DFT results

Sb jump across Si(II)-O-Si(III) bridge no. 30 (bond angle 171°) of a rough SiO2/Si(001) interface at a strain of +6.0% / PET-MAD (a learned potential) / final-state energy relative to the initial state of the hop 0.154 eV / E_mig 1.25 eV
N migration along Si¹⁺–B_O–Si⁴⁺ at the Si(110)/SiO2 interface under +5.0% strain (model A, across site 34, ∠Si–O–Si = 164°) / PET-MAD (a learned potential) / final-state energy relative to the initial state of the hop -1.31 eV / E_mig 1.47 eV
single O hop via Si⁰-Si²⁺-O (Si(001)/SiO2 interface, model B, entry #32, r(Si-Si) = 2.38 Å, θ(Si-O-Si) = 143°, strain ε = +4.0%) / PET-MAD (a learned potential) / final-state energy relative to the initial state of the hop 5.22 eV / E_mig 5.32 eV
Si⁰–Si²⁺–O diffusion pathway for germanium at the interface between (001) silicon and SiO2 (model A, entry 3: Si–Si = 2.40 Å, Si–O–Si = 126°) subjected to +0.6% strain / hybrid DFT (HSE06) / final-state energy relative to the initial state of the hop -0.301 eV / E_mig 0.49 eV
O hopping along Si⁰-Si³⁺-BH(for O) at a Si(111)/SiO2 interface, model E (entry 50: Si-Si 2.34 Å, Si-O-Si 136°) at -1.5% strain with charge +1 / PET-MAD (a learned potential) / final-state energy relative to the initial state of the hop -1.19 eV / E_mig 1.70 eV
gallium diffusion via Si⁰–Si²⁺–O in Si(001)/SiO2 interface model A (entry 34, d(Si–Si) = 2.38 Å, ∠Si–O–Si = 142°) / PET-MAD (a learned potential) / final-state energy relative to the initial state of the hop -2.50 eV / E_mig 0.0122 eV
Si hopping along Si⁰-Si³⁺-O at a Si(001)/SiO2 interface, model A (entry 1: Si-Si 2.39 Å, Si-O-Si 118°) at +3.7% strain / hybrid DFT (HSE06) / final-state energy relative to the initial state of the hop 1.78 eV / E_mig 2.13 eV
B migration along Si²⁺–O–Ge (Ge replacing Si⁴⁺) at the Si(001)/SiO2 interface under -1.2% strain (model B, across 21, ∠Si–O–Si = 150°) / hybrid DFT (HSE06) / final-state energy relative to the initial state of the hop -0.416 eV / E_mig 0 eV
O hopping along Ge(for Si⁴⁺)-CH2(for O)-Si⁴⁺ in amorphous SiO2 with an oxygen vacancy (across 44: Si-O-Si 162°) / PET-MAD (a learned potential) / final-state energy relative to the initial state of the hop -0.251 eV / E_mig 2.55 eV
Si²⁺ → Si²⁺ → CH2 hop of N in Si(110)/SiO2 interface model A (CH2 on the O site, entry 69, Si–Si 2.34 Å, Si–O–Si 151°, ε = +4.4%) / PET-MAD (a learned potential) / final-state energy relative to the initial state of the hop 3.06 eV / E_mig 3.11 eV
sulfur migrating along Si⁰-Si²⁺-O (entry 21, with 2.35 Å Si-Si bond and 142° Si-O-Si angle) at the model B interface between (001) silicon and SiO2 at a strain of -1.5% / HSE06 (VASP, on a learned potential's structure) / final-state energy relative to the initial state of the hop 2.85 eV / E_mig 3.91 eV
atom of carbon moving along Si(III)–O–Si(IV) over the 117° Si–O–Si bridge (no. 2) in glassy SiO2 with an oxygen vacancy at a strain of +0.2% / PET-MAD (a learned potential) / final-state energy relative to the initial state of the hop -0.062 eV / E_mig 1.50 eV